First-principles data

Compound; Symmetry; System; Theory; Remark; Result
Pt7PdGe2Si6; Pm, monoclinic; neutral Pt self-interstitial, periodic cell with 32 atoms; r²SCAN; -; mean density of states in a window of roughly ±0.4 eV centred on E_F 0.237 states/eV per atom
Si11C; P3m1, trigonal; Ge dopant on a C site, 1/4 substitution; HSEsol; -; mean density of states in a window of roughly ±0.4 eV centred on E_F 0.057 states/eV per atom
Ni3CuAl4; Pmmm, orthorhombic; Ga dopant on an Al site (next to 8 Ni), 1/16 substitution; DFT-LDA; -; mean density of states in a window of roughly ±0.4 eV centred on E_F 0.333 states/eV per atom
AgIn4; I4/mmm; neutral In vacancy (next to 4 Ag and 8 In), 25-atom cell; GGA-PBEsol; doubtful; mean density of states in a window of roughly ±0.4 eV centred on E_F 0.424 states/eV per atom
Ti8HfVGe6; I-42m, tetragonal; -; MVS; -; mean density of states in a window of roughly ±0.4 eV centred on E_F 0.786 states/eV per atom
Hf2IrAl3; R-3m, rhombohedral; neutral Al on the Hf site, periodic cell with 24 atoms; rSCAN; -; mean density of states in a window of roughly ±0.4 eV centred on E_F 0.565 states/eV per atom
RbPdCuF5; Imma; -; DFT-LDA; -; "mean density of states in a window of roughly ±0.4 eV centred on E_F 0.588 states/eV per atom; largest atomic spin magnetic moment 0.000 μ_B"
Ca2PdIn8; P4/mmm, tetragonal; -; r²SCAN; -; "mean density of states in a window of roughly ±0.4 eV centred on E_F 0.416 states/eV per atom; G_H 24.58 GPa; E_Hill 63.51 GPa; c11 80.29 GPa; c12 32.86 GPa; c13 37.83 GPa"
Zr4NbCN4; R-3m, rhombohedral; neutral B in an interstitial position, periodic cell with 30 atoms; r²SCAN; -; mean density of states in a window of roughly ±0.4 eV centred on E_F 0.302 states/eV per atom
LaAg3Al2; P6/mmm, hexagonal; Si dopant on an Al site, 1/12 substitution; r²SCAN; -; mean density of states in a window of roughly ±0.4 eV centred on E_F 0.530 states/eV per atom
RhHg2; P4/mmm; -; HSE; -; mean density of states in a window of roughly ±0.4 eV centred on E_F 0.286 states/eV per atom
Ru2Al3; I4/mmm, tetragonal; Sb dopant on a Ru site, 1/10 substitution; r²SCAN-L; doubtful: the average over energy may be far from the value at the Fermi level itself, and can even change the other way; mean density of states in a window of roughly ±0.4 eV centred on E_F 0.294 states/eV per atom